| Crystal | System | Method | Remark | Result |
|---|---|---|---|---|
| Ge(110), with one H on each top Ge atom | etch step (*Ge)(*GeH)2GeF + HF(g) + NH3(g) → (*GeH)2GeF2 + *GeH + NH3(g) (HF breaking the Ge-Ge back bond, with NH3 as the proton's relay), 1.36 nm² cell | HSE06-D3(BJ)//r2SCAN+rVV10 | not checked against measurements | coadsorption energy E_coads of both reactant molecules (negative = bound) -1.01 eV; ΔE (separated reactants → separated products) 0.13 eV; relative energy of the adsorbed product state (separated reactants = 0) -0.15 eV; desorption energy of the gas-phase product 0.27 eV |
| β-Si3N4(0001) with 6.0 NH2 and 6.0 NH per nm² | etch step (*N)2(*NH)Si(CF3) + HF(g) + H2O(g) → (*N)2SiF(CF3) + *NH2 + H2O(g) (HF breaking the Si-N back bond (to *NH), with H2O as the proton's relay), 1.50 nm² cell | r2SCAN+rVV10 | not checked against measurements; a proton is already shared or passed in the adsorbed state | coadsorption energy E_coads of both reactant molecules (negative = bound) -1.48 eV |
| OCH3-terminated α-cristobalite SiO2(101) at 4.9 OCH3 nm⁻² | etch step (*O)3Si(OCH3) + HF(g) + HF(g) → (*O)2SiF(OCH3) + *OH + HF(g) (HF breaking the Si-O back bond, with a second HF as the proton's relay), 1.63 nm² cell | HSE06-D3(BJ)//r2SCAN+rVV10 with a CCSD(T) cluster correction | not checked against measurements | coadsorption energy E_coads of both reactant molecules (negative = bound) -0.82 eV; ΔE (separated reactants → separated products) 0.51 eV; relative energy of the adsorbed product state (separated reactants = 0) 0.17 eV |
| H-covered Si(110) with one adatom bound to each topmost Si | etch step (*Si)(*SiH)Si(OH)2 + H2O(g) + NH3(g) → (*SiH)Si(OH)3 + *SiH + NH3(g) (H2O breaking the Si-Si back bond, with NH3 as the proton's relay; once the site has reacted with 1 H2O), 1.25 nm² cell | RPBE//r2SCAN+rVV10 | not checked against measurements | coadsorption energy E_coads of both reactant molecules (negative = bound) -0.44 eV; ΔE (separated reactants → separated products) -1.47 eV; energy of the separated products relative to the separated reactants for the best site found -1.52 eV; relative energy of the adsorbed product state (separated reactants = 0) -1.18 eV; desorption energy of the gas-phase product -0.29 eV |